Computed values

Task: estimate the DD-PBE0 result for an O vacancy with one H inside, in amorphous GaZnO (cation ratio Ga:Zn = 1:1) (24 sampled electron trap sites, E_F at the CBM) (remark: a learned potential made the glass; not checked against measurements).
Answer: fraction of sites where charge state -1 has the lowest formation energy 92 % and fraction of sites where charge state +1 has the lowest formation energy 8 %